First-principles data

| Crystal | Space group | Case | Functional | Result |
|---|---|---|---|---|
| (001) tetragonal Sr3Ti2O5F4 surface | #139 | terminated by F over Sr and, on the other side, terminated by TiO2 over SrO | r2SCAN | mean surface energy 0.91 J/m²; filled surface states above valence top 0.45 eV; mean tensile surface stress averaged over directions 2.5 N/m |
| (001) orthorhombic Lu2Cu2O5 surface | #33 | terminated by a half layer of O over Cu | r2SCAN | mean surface energy 1.17 J/m²; empty surface states below conduction bottom 0.78 eV; mean tensile surface stress averaged over directions -0.5 N/m |
| (001) monoclinic ordered Ba0.5Sr0.5O2 surface | #12 | terminated by O over Ba and, on the other side, terminated by SrO2 over O | r2SCAN | mean surface energy 0.50 J/m²; filled surface states above valence top 0.55 eV; mean tensile surface stress averaged over directions 1.8 N/m |
| (100) cubic HoIn3 surface | #221 | terminated by HoIn over 2 In and, on the other side, terminated by 2 In over HoIn | r2SCAN | mean surface energy 0.88 J/m²; mean tensile surface stress averaged over directions 1.8 N/m |
| (100) cubic Y3InN surface | #221 | terminated by Y2N over YIn and, on the other side, terminated by YIn over Y2N | r2SCAN | mean surface energy 1.17 J/m²; mean tensile surface stress averaged over directions 1.8 N/m |
| (110) monoclinic ZrV3O9 surface | #9 | terminated by O over O, O and ZrVO and, on the other side, terminated by V over O | r2SCAN+U | mean surface energy 0.66 J/m²; mean tensile surface stress averaged over directions 0.1 N/m |
| HfTiCu2Sn4 | P4mm | (001) surface, ending in Ti over Sn and, on the other side, ending in 2 Sn over Hf | r2SCAN | mean surface energy 0.97 J/m²; mean tensile surface stress averaged over directions 0.6 N/m |
| (111) half-Heusler MgNiBi surface | - | terminated by Bi over Ni and, on the other side, terminated by Mg over Ni | r2SCAN | mean surface energy 0.90 J/m²; mean tensile surface stress averaged over directions 0.0 N/m |